Formula	System	Method	Remark	r‡(H–Cl) for the reacting atoms [Å]	r‡(Mo–O) for the reacting atoms [Å]	r‡(O–H) for the reacting atoms [Å]	r‡(Mo–Cl) for the reacting atoms [Å]
amorphous SiO2 with 4.1 OH per nm²	reaction O-H* + MoO2Cl2 → O-MoO2Cl* + HCl at a full inhibitor layer of aniline (bound by aniline + OH* → C6H6N* + H2O; 3.4 per nm²), 1.45 nm² cell	r²SCAN+rVV10	one patch of a glass that a learned potential made; the slab has a lower form	1.42	2.16	1.46	2.71